Calculated properties

| Crystal | System | Method | Remark | Result |
|---|---|---|---|---|
| excess fluorine atom in a-Ru50Ta50 | in one cell, at the most stable site, with nearby atoms Ta 2.09, Ta 2.14, Ta 2.19 Å away, without zero-point energy | PBEsol on rescaled r2SCAN geometries | not checked against measurements; a learned potential made the glass | solution energy E_s per dissolved atom at the energetically preferred site, from F2 gas -1.68 eV |
| excess oxygen atom in a-W39Si23N38 | mean over cells, without zero-point energy | RPBE on rescaled r2SCAN geometries | not checked against measurements; a most stable site has a host atom moved to another place, and a lower one may have been missed; a site's energy may be too low, if the glass itself settled; a cell of the glass isn't fully settled; a learned potential made the glass | solution energy per atom at the energetically most favourable site, relative to spin-triplet O2(g) -3.31 eV |
| excess argon atom in a-TiSi | mean over cells, without zero-point energy | PBEsol on rescaled r2SCAN geometries | not checked against measurements; a site's energy may be too low, if the glass itself settled; a most stable site has a host atom moved to another place, and a lower one may have been missed; a learned potential made the glass | E_sol at the most favorable site per atom, from gaseous Ar 4.37 eV |
| an extra H atom in amorphous W2C | mean over cells, without zero-point energy | RPBE on rescaled r2SCAN geometries | not checked against measurements; a learned potential made the glass | solution energy E_s per dissolved atom at the energetically preferred site, from H2 gas 0.08 eV |
| excess fluorine atom in a-Al60Ti40 | mean over cells, without zero-point energy | PBEsol on rescaled r2SCAN geometries | not checked against measurements; a learned potential made the glass | solution energy E_s per dissolved atom at the energetically preferred site, from F2 gas -3.50 eV |
| excess sulfur atom in a-TaN | in one cell, at the most stable site, with nearby atoms Ta 2.49, Ta 2.56, Ta 2.56, Ta 2.57, Ta 2.58, N 2.84, N 2.86, Ta 3.13 Å away, without zero-point energy | RPBE on rescaled r2SCAN geometries | not checked against measurements; a cell of the glass isn't fully settled; a most stable site has a host atom moved to another place, and a lower one may have been missed; a learned potential made the glass | solution energy per atom at the energetically most favourable site, relative to spin-triplet S2(g) -1.05 eV |
| excess sulfur atom in a-Ta4N5 | in one cell, at the most stable site, with nearby atoms Ta 2.45, Ta 2.47, Ta 2.53, Ta 2.54, Ta 2.62, N 2.77 Å away, without zero-point energy | RPBE on rescaled r2SCAN geometries | not checked against measurements; a most stable site has a host atom moved to another place, and a lower one may have been missed; a learned potential made the glass | solution energy per atom at the energetically most favourable site, relative to spin-triplet S2(g) -1.83 eV |
| excess carbon atom in a-TaN | in one cell, at the most stable site, with nearby atoms Ta 2.09, Ta 2.16, Ta 2.20, Ta 2.22, Ta 2.31, Ta 2.40 Å away, without zero-point energy | r2SCAN | not checked against measurements; a most stable site has a host atom moved to another place, and a lower one may have been missed; a learned potential made the glass | heat of solution per atom at the most favorable site, relative to diamond -1.09 eV |
| excess sulfur atom in a-TiN | mean over cells, without zero-point energy | PBEsol on rescaled r2SCAN geometries | not checked against measurements; a site's energy may be too low, if the glass itself settled; a most stable site has a host atom moved to another place, and a lower one may have been missed; a learned potential made the glass | solution energy per atom at the energetically most favourable site, relative to spin-triplet S2(g) -3.26 eV |
| excess argon atom in a-WSi2 | in one cell, at the most stable site, with nearby atoms Si 2.71, Si 2.84, Si 2.91, Si 2.97, Si 3.05, Si 3.07, Si 3.14, Si 3.21, Si 3.21, Si 3.25, Si 3.31, W 3.38, W 3.44, W 3.45, W 3.49, W 3.60, W 3.70, W 3.94 Å away, without zero-point energy | r2SCAN | not checked against measurements; a site's energy may be too low, if the glass itself settled; a most stable site has a host atom moved to another place, and a lower one may have been missed; a learned potential made the glass | E_sol at the most favorable site per atom, from gaseous Ar 4.11 eV |
| an extra F atom in amorphous Ti47N33O20 | mean over cells, without zero-point energy | PBEsol on rescaled r2SCAN geometries | not checked against measurements; a site's energy may be too low, if the glass itself settled; a most stable site has a host atom moved to another place, and a lower one may have been missed; the glass itself settled at a site, which makes this unsure; a cell of the glass isn't fully settled; a learned potential made the glass | solution energy E_s per dissolved atom at the energetically preferred site, from F2 gas -4.75 eV |
| excess helium atom in a-W2N | in one cell, at the most stable site, with nearby atoms N 2.20, W 2.22, N 2.23, N 2.24, W 2.40, N 2.46, N 2.50, W 2.77 Å away, without zero-point energy | r2SCAN | not checked against measurements; a learned potential made the glass | E_sol at the most favorable site per atom, from gaseous He 1.18 eV |
| an extra Br atom in amorphous Ta2N | in one cell, at the most stable site, with nearby atoms Ta 2.50, Ta 2.74, Ta 2.75, N 2.87, N 2.87, Ta 2.90, Ta 2.91, Ta 2.92 Å away, without zero-point energy | RPBE on rescaled r2SCAN geometries | not checked against measurements; a most stable site has a host atom moved to another place, and a lower one may have been missed; a learned potential made the glass | solution energy E_s per dissolved atom at the energetically preferred site, from Br2 gas 0.97 eV |
| excess sulfur atom in a-Ti35Si22N43 | in one cell, at the most stable site, with nearby atoms Ti 2.44, Ti 2.48, Ti 2.51, Ti 2.56, N 2.72, Ti 2.77 Å away, without zero-point energy | PBEsol on rescaled r2SCAN geometries | not checked against measurements; the glass itself settled at a site, which makes this unsure; a most stable site has a host atom moved to another place, and a lower one may have been missed; a learned potential made the glass | solution energy per atom at the energetically most favourable site, relative to spin-triplet S2(g) -2.24 eV |
| an extra F atom in amorphous Ti37Al27C36 | in one cell, at the most stable site, with nearby atoms Al 1.90, Ti 2.14, Ti 2.38 Å away, without zero-point energy | PBEsol on rescaled r2SCAN geometries | not checked against measurements; a site's energy may be too low, if the glass itself settled; a cell of the glass isn't fully settled; a most stable site has a host atom moved to another place, and a lower one may have been missed; a learned potential made the glass | solution energy E_s per dissolved atom at the energetically preferred site, from F2 gas -4.09 eV |
| excess boron atom in a-TiSi | mean over cells, without zero-point energy | r2SCAN | not checked against measurements; a learned potential made the glass | lowest-energy-site solution energy per atom vs. α-rhombohedral B -0.75 eV |